Computed values

HSE06 predicts that Cd₃Se₂S [Cmc2₁] (remark: doubtful: it includes the strain energy of another functional's geometry) has an alloy formation enthalpy from the P63mc parent compounds CdS and CdSe of 2.182 meV/atom. LDA gives Cd₆Se₅S [P31m] (remark: doubtful: it includes the strain energy of another functional's geometry) an alloy formation enthalpy from the P63mc parent compounds CdS and CdSe of 1.516 meV/atom.